First-principles data

Compound & Space group & System & Theory & γ$_{surf}$ [J/m^2] \\
\hline
Au$_4$InSn$_2$ intermetallic & Pbam & (010) face, 10.4 Å thick layer & MACE-MPA-0 (machine-learned potential) & 0.47 \\